Computed values

Calculations on tetragonal CsAuBr3 perovskite (space group I4/mmm) with r²SCAN, of the electrons alone, at long wavelengths yield a birefringence of 1.961 and a refractive index of 3.480.

Experimentally, NaOH(H2O)2 (phase not stated) has a refractive index of 1.435 (at 589 nm, least principal value). With r²SCAN, of the electrons alone, at long wavelengths, we obtain for NaOH·2H2O (space group Cm, No. 8) a birefringence of 0.099 and a refractive index of 1.491.

Calculations on PTeI (space group R3m, No. 160) with HSE06+D3, of the electrons alone, at long wavelengths yield a birefringence of 1.481 and a refractive index of 4.190.

With r²SCAN, of the electrons alone, at long wavelengths, we obtain for Rb6ZnTe4 (space group P63mc, No. 186) a birefringence of 0.027 and a refractive index of 1.992.

With r²SCAN, of the electrons alone, we obtain for KF3 (space group I4/mcm) a birefringence of 0.360 and a refractive index of 1.579.

With r²SCAN, of the electrons alone, at long wavelengths, we obtain for Na3RhF6 (space group Fm-3m, No. 225) a birefringence of 0.000 and a refractive index of 1.460.

In the lab, PbI2 (P-3m1) shows a refractive index of 2.7. With r²SCAN, of the electrons alone, we obtain for PbI2 (space group P-62m, No. 189) a birefringence of 0.069 and a refractive index of 2.903.

With r²SCAN, of the electrons alone, at long wavelengths, we obtain for K2BC3N3 (space group Fdd2, No. 43) a birefringence of 0.194 and a refractive index of 1.697.